Simulation summary

With DFT (PBEsol), we obtain for NiZrGe half-Heusler a harmonic mean of the directional hole effective masses of 0.597 mₑ, a modulus of rigidity (Hill average) of 86.53 GPa, an aggregate Young's modulus Y (VRH) of 218.2 GPa, an elastic stiffness coefficient c11 of 269.4 GPa and an elastic stiffness coefficient c12 of 93.47 GPa. Calculations on CaAsP2 (P-1) with MS1 yield a harmonic mean of the directional hole effective masses of 0.456 mₑ. Calculations on Rb2K2OBr2 (I4/mmm) with r²SCAN+D4 (remark: doubtful) yield a harmonic mean of the directional hole effective masses of 1.637 mₑ. With r2SCAN meta-GGA, we obtain for Mg₆STeSe₄ (#12) a harmonic mean of the directional hole effective masses of 0.424 mₑ, a modulus of rigidity (Hill average) of 44.53 GPa, an aggregate Young's modulus Y (VRH) of 108.7 GPa, an enthalpy of mixing ΔH_mix from the C2/m end members Mg₆SSe₅ and Mg₆STe₅ of 17.71 meV per atom, a polycrystalline Poisson's ratio ν (Hill average) of 0.221 and a polycrystalline longitudinal elastic wave velocity vl of 5.493 km/s. With r2SCAN meta-GGA, we obtain for In₃Hg₂Li₃S₈ (#81) a harmonic mean of the directional hole effective masses of 0.577 mₑ, a modulus of rigidity (Hill average) of 16.59 GPa, an aggregate Young's modulus Y (VRH) of 44.23 GPa, an elastic stiffness coefficient c11 of 55.02 GPa, an elastic stiffness coefficient c12 of 35.87 GPa and an elastic stiffness coefficient c13 of 39.37 GPa. With DFT (PBEsol), we obtain for Zn₂SiGeP₄ (#82) a harmonic mean of the directional hole effective masses of 0.273 mₑ, a modulus of rigidity (Hill average) of 53.14 GPa, an aggregate Young's modulus Y (VRH) of 132.6 GPa, a highest Gamma-point phonon wavenumber of the calculated cell of 467.5 cm⁻¹, an enthalpy of mixing ΔH_mix from the I4̄2d end members ZnSiP₂ and ZnGeP₂ of 0.242 meV per atom and a polycrystalline Poisson's ratio ν (Hill average) of 0.248. Calculations on Pb2SiGeO6 (Fm-3m) with MS2 yield a harmonic mean of the directional hole effective masses of 0.479 mₑ. With rVV10, we obtain for a sheet of PdSe6I2 (P-1) (1 layer) (remark: doubtful: it relaxed to a cell whose proportions differ from the given one's by over 8%) a harmonic mean of the directional hole effective masses of 1.089 mₑ. With r²SCAN+D3(BJ), we obtain for a 2D sheet of PtSn₂S₄Se₂ (#8) (1 layer) a harmonic mean of the directional hole effective masses of 0.408 mₑ. With r²SCAN+rVV10, we obtain for BaSbAsO6 (P312) (remark: doubtful) a harmonic mean of the directional hole effective masses of 3.079 mₑ. Calculations on Tl₃SbAs₂Te₆ (#12) with HSE06 hybrid DFT yield a harmonic mean of the directional hole effective masses of 0.212 mₑ and an enthalpy of mixing ΔH_mix from the R3̄m end members TlAsTe₂ and TlSbTe₂ of 4.849 meV per atom. Calculations on ZrCu₂S₃ (#11) with DFT-LDA yield a harmonic mean of the directional hole effective masses of 0.938 mₑ. With BEEF-vdW, we obtain for PbSbO2I (Cmcm) (remark: doubtful) a harmonic mean of the directional hole effective masses of 1.060 mₑ. Calculations on Ag₂SiSe₃ (#36) with HLE16 yield a harmonic mean of the directional hole effective masses of 1.054 mₑ. Calculations on AlCoLa₂O₆ (#148) with HISS (remark: doubtful) yield a harmonic mean of the directional hole effective masses of 2.442 mₑ. With TM, we obtain for AuCaBaO₂Cl (#10) a harmonic mean of the directional hole effective masses of 2.806 mₑ and an enthalpy of mixing ΔH_mix from the R3̄m end members Ba₂AuO₂Cl and Ca₂AuO₂Cl of 31.87 meV per atom. Calculations on MgNbOsGa (F-43m) with MS1 yield a harmonic mean of the directional hole effective masses of 0.446 mₑ. With DFT (PBEsol), we obtain for SnMg₄Se₂STe₂ (#6) a harmonic mean of the directional hole effective masses of 0.568 mₑ, a median energy of optical excitations of 3.810 eV and an enthalpy of mixing ΔH_mix from the R3m end members Mg₄SnS₃Te₂ and Mg₄SnSe₃Te₂ of 4.031 meV per atom. With r²SCAN+D3(BJ), we obtain for a 2D sheet of PtSnTiS₆ (#146) (4 layers) a harmonic mean of the directional hole effective masses of 3.418 mₑ. Calculations on Li₄NaNBr₂ (#166) with MGGAC yield a harmonic mean of the directional hole effective masses of 1.238 mₑ. With DFT-LDA, we obtain for a 2D sheet of SnH₂F₂ (#4) (1 layer) a harmonic mean of the directional hole effective masses of 2.033 mₑ. With r2SCAN meta-GGA, we obtain for SnZnKCs (#40) a harmonic mean of the directional hole effective masses of 1.470 mₑ. Calculations on γ-Ag2WO4 (Fd-3m) with SCAN+rVV10 yield a harmonic mean of the directional hole effective masses of 2.403 mₑ. With DFT-LDA, we obtain for ZrSnO₃ (#148) a harmonic mean of the directional hole effective masses of 0.569 mₑ.